Simulation summary

formula & symmetry & system & functional & calculated energy band gap [eV] & experiment \\
\hline
aluminum nitride (AlN) & - & - & GW (G₀W₀@LDA) & 5.85 & band gap = 6.23 eV (wurtzite, direct) \\
InScN2 & P3m1, no. 156 & P3m1 ordering, 12% unlike pairs & LDA & 0.65 & - \\
RbKSn2O3 & R-3m & - & HSE06@PBE & 1.62 & - \\
silicon carbide (SiC) & Cm, no. 8 & - & GW (G₀W₀@PBE) & 2.93 & SiC (6H, P63mc): band gap = 3.0 eV (298 K) \\